Simulation summary

H-terminated Si(100)-(2×1) (initially one H per dimer atom) with 0.8 H atoms per nm² replaced by Cl, recoil ejection of SiCl from the surface, single trajectory, recoil energy 9.692 eV, whole SiCl group kicked along the outward surface normal, 3 Si–Si bonds to the surface, group's Si atom 1.94 Å below the topmost atom, 1.18 nm² cell, 0 K
functional: r2SCAN molecular dynamics
magnetic moment summed over the atomic spheres of the SiCl at 116.77 fs: 0.18 μB
magnetic moment summed over the atomic spheres of the SiCl at 149.77 fs: 0.27 μB